First-principles data

strontium aluminum vanadium oxide (Sr2AlVO6) [Fm-3m] was studied in r2SCAN, where its static dielectric constant ε0 equals 40.
Ba2ZnPN [P2_1/m] was studied in r2SCAN+rVV10, where its vibrational free energy at 50 K equals 33 meV/atom, its vibrational free energy at 100 K equals 28 meV/atom, its vibrational free energy at 200 K equals 7 meV/atom, its vibrational free energy at 298 K equals -24 meV/atom, its vibrational free energy at 600 K equals -163 meV/atom and its vibrational free energy at 1000 K equals -405 meV/atom.
Within r2SCAN, Ca2TeO5 [C2/c] (at 300 K) is found to have a heat-carrier mean free path (median) of 28 nm, a κ-weighted median phonon speed of 3.7 km/s and a median lifetime of heat-carrying phonons of 5.8 ps.
diopside (CaMgSi2O6) [C2/c] was studied in r2SCAN, where its single-axis rms displacement u_rms (Ca, 0 K) equals 0.048 angstrom, its single-axis rms displacement u_rms (Mg, 0 K) equals 0.049 angstrom, its single-axis rms displacement u_rms (Si, 0 K) equals 0.040 angstrom and its single-axis rms displacement u_rms (O, 0 K) equals 0.054 angstrom.
defect chalcopyrite zinc aluminum telluride was studied in r2SCAN+rVV10 and r2SCAN, where its elastic constant C16 equals 0.4 GPa.
Within r2SCAN+SOC, hole carriers in CsNb(PO4)2 [C2/m] (remark: The holes are so heavy that they may hop rather than move in bands, which the calculation assumes) is found to have a maximum power factor per unit relaxation time (PF/τ) at 300 K of 7.8 ×10¹⁰ W/(m K² s), a maximum power factor per unit relaxation time (PF/τ) at 600 K of 9.8 ×10¹⁰ W/(m K² s) and a maximum power factor per unit relaxation time (PF/τ) at 900 K of 11 ×10¹⁰ W/(m K² s).
Within HSE06, LiAuF4 (lithium tetrafluoroaurate) [C2/c] is found to have an electronic contribution to the dielectric constant of 2.44, a refractive index n of 1.56, a birefringence of 0.095, a reflectance in the transparent region below the gap of 0.048 and an electronic polarizability volume of 5.94 Å³ per formula unit.
Within r2SCAN+U, silver manganese fluoride (Ag3MnF7) [Cm] is found to have a shortest Mn–F distance of 1.85 angstrom and a shortest Ag–F distance of 2.10 angstrom.
Within r2SCAN and r2SCAN+rVV10, NbSeCl3 [P2/c] is found to have an electronic contribution to the dielectric constant of 4.70, an ε0 − ε∞ of 1.94, a refractive index n of 2.17, a birefringence of 0.382, a reflectance in the transparent region below the gap of 0.136 and an electronic polarizability volume of 16.3 Å³ per formula unit.
Within r2SCAN, orthorhombic barium disilicide (calculated at 300 K) is found to have a 50% quantile of the κL-weighted phonon frequency distribution of 32 cm-1 and a 90% quantile of the κL-weighted phonon frequency distribution of 76 cm-1.
brownmillerite Ca2MnGaO5 [Pnma] was studied in r2SCAN+U, where its average frequency weighted by the Ca partial VDOS equals 214 cm-1, its average frequency weighted by the Mn partial VDOS equals 283 cm-1, its average frequency weighted by the Ga partial VDOS equals 248 cm-1 and its average frequency weighted by the O partial VDOS equals 396 cm-1.
AgCuIn2Te2Se2 [C2] was studied in r2SCAN+rVV10, where its theoretical minimum vertical gap between the valence and conduction bands equals 0.23 eV and its theoretical Eg (with SOC) equals 0.11 eV.
FeAlW2O8 [P-1] was studied in r2SCAN+U and HSE06, where its frequency of the strongest IR mode equals 603 cm-1, its intensity of the strongest IR band equals 1843 km/mol, its total infrared intensity equals 14780 km/mol and its largest ωLO among the polar modes equals 846 cm-1.
Within r2SCAN+U, Na3CrF6 (sodium hexafluorochromate(III)) [P2_1/c] is found to have a magnetization M of 0.3 μB per atom.
Within r2SCAN+rVV10, copper cadmium aluminum telluride (CuCdAlTe3) [Cm] is found to have an average frequency weighted by the Cu partial VDOS of 123 cm-1, an average frequency weighted by the Cd partial VDOS of 97 cm-1, an average frequency weighted by the Al partial VDOS of 275 cm-1 and an average frequency weighted by the Te partial VDOS of 113 cm-1.
Within r2SCAN, strontium dysprosium sulfide (SrDy2S4) [Pnma] (calculated at 300 K) is found to have a percentage ratio of third-order to harmonic forces under classical thermal sampling of 18, a four-phonon scattering as a percentage of all scattering of heat-carrying phonons of 8 and a Wigner coherence term as a percentage of total κL of 8.
barium lanthanum selenide (Ba2La2Se5) [Cmce] (calculated at 300 K) was studied in r2SCAN+rVV10, where its κL,a equals 1.3 W/m-K, its lattice thermal conductivity κl in the b direction equals 1.2 W/m-K and its lattice thermal conductivity κl in the c direction equals 1.4 W/m-K.
Within PBEsol, yttrium manganese silicide (YMn2Si2) [I4/mmm] is found to have a current-weighted MFP at 300 K of 6.7 nm and an abs((j_↑ − j_↓)/(j_↑ + j_↓)) of 0.0 %.
barium nickel chromium oxide (BaNiCr2O8) [R-3] was studied in r2SCAN+U, where its single-axis rms displacement u_rms (Ba, 298 K) equals 0.104 angstrom, its single-axis rms displacement u_rms (Ni, 298 K) equals 0.082 angstrom, its single-axis rms displacement u_rms (Cr, 298 K) equals 0.078 angstrom and its single-axis rms displacement u_rms (O, 298 K) equals 0.103 angstrom.
Rb2SbF5 [Cmcm] was studied in r2SCAN (remark: without LO-TO splitting), where its highest-frequency Γ mode without LO–TO splitting equals 541 cm-1.
strontium magnesium iridium oxide (Sr3MgIr2O9) [P-3m1] was studied in r2SCAN, where its atomic volume equals 12 Å^3/atom.
CrSbSe3 [P21/m] (at 300 K) was studied in r2SCAN+rVV10, where its percentage ratio of third-order to harmonic forces under classical thermal sampling equals 18, its four-phonon scattering as a percentage of all scattering of heat-carrying phonons equals 4 and its Wigner coherence term as a percentage of total κL equals 2.
Within r2SCAN, monoclinic Y2MoO6 is found to have an average frequency weighted by the Y partial VDOS of 182 cm-1, an average frequency weighted by the Mo partial VDOS of 285 cm-1 and an average frequency weighted by the O partial VDOS of 436 cm-1.
Within r2SCAN+SOC, BiZrO4 [P-1] (remark: The undoped crystal's own electrons and holes change the coefficient by 10 μV/K or more up to 10¹⁸ per cm³ at 900 K, and the second set's often at heavier doping and lower temperature too. Those values hang on the gap, and on giving electrons and holes the same relaxation time. r2SCAN usually makes a gap too narrow. HSE06 gives these bands a gap of 2.26 eV) is found to have an intrinsic S at 900 K of -692 μV K⁻¹.